DFT results

Sc3Hf5N8 (space group R-3m)
functional: r²SCAN
magnetic moment per atom: 0.00 μ_B/atom

Sb(TeO3)Cl (space group Pnma)
functional: r2SCAN+rVV10
magnetic moment per atom: 0.00 μ_B/atom

NiRuF6 (space group R-3)
functional: r²SCAN
magnetic moment per atom: 0.00 μ_B/atom

TiTa3C4 (space group I4/mmm)
functional: r²SCAN
magnetic moment per atom: 0.00 μ_B/atom